| Compound | Space group | System | Theory | Remark | Result |
|---|---|---|---|---|---|
| Al2Ag2SeS3 | C2, no. 5 | neutral point defect V_Ag | r2SCAN+rVV10 | - | change in total cell magnetization due to one vacancy 0.00 μ_B |
| iron rhodium antimonide FeRhSb6 | C2/m, no. 12 | - | r2SCAN | - | average volume per atom 24.8 A^3/atom |
| bismuth indium gallium sulfide BiIn2GaS6 | P2_1/m, no. 11 | - | the Bethe-Salpeter equation (on r2SCAN's bands) | - | E_b^BSE (lowest singlet exciton) 0.114 eV; energy difference ΔE between the first non-dark singlet state and the lowest singlet state 11 meV |
| intermetallic Y2Ni4Ga3 | R-3m, no. 166 | (10-10) slab, NM calculation | r2SCAN | - | E_surf 1.30 J m-2 |
| Zn8Si8Sb3As12P | C2, no. 5 | - | r2SCANh | - | calculated electronic band gap E_g with SOC included 1.51 eV; crystal density 4.77 g/cc; E_compound − E_competing phases 31 meV atom⁻¹ |
| lautite (CuAsS) | - | - | HSE06 | - | calculated minimum direct band gap 0.95 eV |
| NbLiTeO6 | R3, no. 146 | (10-11) slab | r2SCAN | may be polar | E_surf 1.44 J m-2 |
| strontium thorium arsenide SrTh2As3 | Immm, no. 71 | (105) slab | r2SCAN+rVV10 | - | E_surf 1.06 J m-2 |
| magnesium indium aluminum oxide MgInAlO4 | Cmcm, no. 63 | - | the study of doping limits (r2SCAN, against HSE06's band edges) | - | CBM energy minus n-type Fermi-level pinning energy 0.32 eV; p-type Fermi-level pinning energy above the valence-band maximum 1.29 eV |
| lithium nickel antimonide LiNiSb | F-43m, no. 216 | - | r2SCAN | - | average volume per atom 16.9 A^3/atom |
| strontium titanium oxide Sr2Ti3O8 | C2/m, no. 12 | point defect Al_Ti | r2SCAN, against HSE06's band edges | - | donor ionisation energy (E_C − E_D) 3.32 eV; deepest defect level measured from the nearest band edge 1.17 eV; E_A − E_V 1.17 eV |
| Sr2MgTeO6 | I4/m | - | r2SCAN+rVV10 | - | crystal density 5.72 g/cc; E_compound − E_competing phases -73 meV atom⁻¹; crystal binding energy relative to isolated atoms 5.15 eV per atom |
| TiVMo2 | Fm-3m | (110) surface | r2SCAN | - | E_surf 2.48 J m-2 |
| Ga2SiS | I-42d, no. 122 | - | r2SCAN+rVV10 | - | crystal density 3.89 g/cc; E_compound − E_competing phases 55 meV atom⁻¹; crystal binding energy relative to isolated atoms 3.81 eV per atom |
| Ba4Ru3O10 | Cmce | - | r2SCAN | - | calculated energy gap 0.44 eV |
| tungsten gallium arsenide WGa26As27 | F-43m, no. 216 | - | r2SCAN | - | elastic shear modulus 44 GPa; Young modulus 109 GPa |